{"compound": "Br6MnSnSr", "space_group": "#163", "method": "r²SCAN + spin-orbit coupling", "orbital moments (spins along c, Mn) [μB]": 0.013, "orbital moments (spins along [1 −1 0], Mn) [μB]": 0.013}
{"compound": "IrLi2O3", "space_group": "#15", "method": "DFT-r2SCAN", "magnetic moment [μB/atom]": 0.0}
{"compound": "Cu2HgS2Se2Sn", "space_group": "#42", "method": "DFT-r2SCAN", "rms displacement at 298 K (Cu, a) [Å]": 0.143, "rms displacement at 298 K (Cu, b) [Å]": 0.131, "rms displacement at 298 K (Cu, c) [Å]": 0.146, "rms displacement at 298 K (Hg, a) [Å]": 0.163, "rms displacement at 298 K (Hg, b) [Å]": 0.148, "rms displacement at 298 K (Hg, c) [Å]": 0.148}
{"compound": "K3NaOsO6", "space_group": "R-3c", "system": "189Os Mössbauer spectrum", "method": "DFT-r2SCAN", "quadrupole coupling (Os) [mm/s]": -1.82, "field gradient Vzz (Os) [×10²¹ V/m²]": -2.56, "field gradient's asymmetry (Os)": 0.00}
{"compound": "Ge2IrLaMg", "space_group": "#119", "method": "DFT-r2SCAN", "field gradient Vzz (Ir) [×10²¹ V/m²]": -2.15, "field gradient's asymmetry (Ir)": 0.00, "quadrupole coupling size (Ir) [MHz]": 42.4, "highest NQR line (Ir) [MHz]": 21.2}
{"compound": "palmierite (K2O8PbS2)", "system": "vanadium replacing Pb", "method": "r²SCAN with HSE06 band edges", "remark": "further charges may be stable", "transition level above valence band (+3/+2) [eV]": 0.49}
{"compound": "Ba2WO3F4", "space_group": "Cc", "system": "F on O's site, site 4a at 0.06 0.41 0.18", "method": "r²SCAN with HSE06 band edges", "transition level below conduction band (+1/0) [eV]": 1.27, "transition level below conduction band (0/-1) [eV]": 0.18}
{"compound": "Na", "space_group": "#229", "method": "MS2", "isotropic shear modulus [GPa]": 2.86, "isotropic Young's modulus [GPa]": 7.66, "elastic constant C11 [GPa]": 8.9, "elastic constant C12 [GPa]": 7.4, "elastic constant C13 [GPa]": 7.4, "experiment": "shear modulus = 2.52 GPa (bcc), Young's modulus = 6.8 GPa (bcc, 298 K), C11 = 7.4 GPa (single crystal, 293 K), C12 = 6.22 GPa (cubic, single crystal, 299 K)"}
{"compound": "F6NaTe", "space_group": "#149", "method": "DFT-r2SCAN", "magnetic moment [μB/atom]": 0.0}
{"compound": "Ti2IrPt", "space_group": "P4/mmm", "method": "DFT-r2SCAN", "quadrupole coupling size (Ir) [MHz]": 87.7, "highest NQR line (Ir) [MHz]": 43.8, "field gradient Vzz (Pt) [×10²¹ V/m²]": 3.68, "field gradient's asymmetry (Pt)": 0.00}
{"compound": "C6H8GdNO9S", "space_group": "#2", "method": "r²SCAN + spin-orbit coupling", "magnetic anisotropy constant [MJ/m³]": 0.054, "magnetic anisotropy energy [meV per magnetic atom]": 0.094}
{"compound": "Ag3CuF7", "space_group": "Cc", "method": "r²SCAN+U", "magnetic moment [μB/atom]": 0.0}
{"compound": "MnNiRh2", "space_group": "P4/mmm", "method": "r²SCAN + spin-orbit coupling", "magnetic anisotropy constant [MJ/m³]": 0.53, "magnetic anisotropy energy [meV per magnetic atom]": 0.17}
{"compound": "θ-Al2O3", "space_group": "C2/m", "system": "Si on Al's site next to a vacancy of O", "method": "DFT-HSE06", "remark": "Si_Al–v_O(+3) is lower with its parts further apart; shallow levels aren't counted", "highest stable charge [e]": 3}
{"compound": "CaCuFTe", "space_group": "#129", "system": "electrons as charge carriers", "method": "HSE06 + spin-orbit coupling", "highest power factor over relaxation time (with a coefficient of at least 100 microvolt per K, 300 K) [×10¹⁰ W/(m K² s)]": 18}
{"compound": "AuTa2S6", "space_group": "C2/m", "method": "r²SCAN+rVV10", "field gradient Vzz (Au) [×10²¹ V/m²]": 14.9, "field gradient's asymmetry (Au)": 0.21, "quadrupole coupling size (Au) [MHz]": 197, "highest NQR line (Au) [MHz]": 99.2}
{"compound": "Al3Mg3PtSi2", "space_group": "#189", "method": "DFT-r2SCAN", "field gradient Vzz (Si) [×10²¹ V/m²]": -0.41}
{"compound": "SrSb0.5Ru1.5O6", "space_group": "#162", "system": "random solid solution", "method": "DFT-HSE06", "computed band gap [eV]": 2.3}
{"compound": "AgGa2Y5", "space_group": "#140", "method": "DFT-r2SCAN", "magnetic moment [μB/atom]": 0.0}
{"compound": "BiNp2S6Tl3", "space_group": "#12", "method": "r²SCAN+rVV10", "computed band gap with spin-orbit coupling [eV]": 0.07}
{"compound": "GePdS2Se", "space_group": "#12", "system": "S interstitial, in the growth that favours it most", "method": "r²SCAN+rVV10 with HSE06 band edges", "remark": "further charges may be stable", "formation energy with Fermi level at valence band top (charge -1) [eV]": 3.93}
{"compound": "Fe62Si20Zr10B8 glass", "method": "DFT-r2SCAN", "remark": "a learned potential made the glass; the density missed its lab check", "Young's modulus [GPa]": 136.086, "mean coordination by solid-angle shells": 11.973, "mean bond length by solid-angle shells [Å]": 2.597}
{"compound": "NASICON-type O12P3RbSn2", "system": "Sb replacing Sn, site 6c at 0 0 0.34, in the growth that favours it most", "method": "r²SCAN with HSE06 band edges", "formation energy with Fermi level in mid gap [eV]": 0.00}
{"compound": "Y3RhPt2ZnSn2", "space_group": "Amm2", "method": "DFT-r2SCAN", "field gradient Vzz (Pt) [×10²¹ V/m²]": 40.3, "field gradient's asymmetry (Pt)": 0.12, "field gradient's asymmetry (Zn)": 0.02}
{"compound": "NiSe7Ta2", "space_group": "#12", "system": "electrons as charge carriers", "method": "r²SCAN + spin-orbit coupling", "remark": "The undoped crystal's own electrons and holes change the coefficient by 10 μV/K or more up to 10²⁰ per cm³ at 300 K, up to 10²⁰ at 600 K and up to 10²¹ at 900 K, and the second set's often at heavier doping and lower temperature too. Those values, of which some even have their sign reversed, hang on the overlap, and on giving electrons and holes the same relaxation time. r2SCAN can close a real gap. HSE06 gives these bands no gap", "Seebeck coefficient at 300 K (doping 1e+20 per cm³) [μV/K]": -7}
{"compound": "K2Ir(IO3)6", "space_group": "R-3", "system": "193Ir Mössbauer spectrum", "method": "DFT-r2SCAN", "quadrupole splitting (Ir) [mm/s]": 5.40, "field gradient Vzz (Ir) [×10²¹ V/m²]": 35.0, "field gradient's asymmetry (Ir)": 0.00}
{"compound": "CFeMn2Ta", "space_group": "#123", "method": "r²SCAN + spin-orbit coupling", "magnetic anisotropy constant [MJ/m³]": 1.39, "magnetic anisotropy energy [meV per magnetic atom]": 0.16}
{"compound": "Ba3O9Sn2Ti", "space_group": "#164", "method": "DFT-r2SCAN", "electron polaron mass [m_e]": 0.98}
{"compound": "hexagonal CrH", "method": "r²SCAN+rVV10", "isotropic Poisson's ratio": 0.110}
{"compound": "gamma′-NNi4", "method": "DFT-r2SCAN", "unscreened plasma energy of free electrons [eV]": 3.82, "lowest plasmon [eV]": 12.38, "plasmonic quality −ε1/ε2 at 633 nm": 0.25, "sunlight absorbed by an opaque piece [%]": 44, "daylight through a 10 nm film [%]": 44, "mean interband ε2 from 800 to 2500 nm": 34}
{"compound": "ordered Ba1.5Sr0.5Zn", "space_group": "#123", "method": "DFT-r2SCAN", "field gradient Vzz (Sr) [×10²¹ V/m²]": -1.87, "quadrupole coupling size (Sr) [MHz]": 13.8, "highest NQR line (Sr) [MHz]": 2.30, "field gradient Vzz (Zn) [×10²¹ V/m²]": 0.81, "quadrupole coupling size (Zn) [MHz]": 2.40, "highest NQR line (Zn) [MHz]": 0.720}
{"compound": "monolayer PbI2 on a TaN(110) electrode", "method": "r²SCAN+rVV10 with HSE06 band edges", "remark": "the sheet didn't stay whole; this method failed a lab check: a barrier's change between two contacts, against spectra", "electron barrier [eV]": 0.493}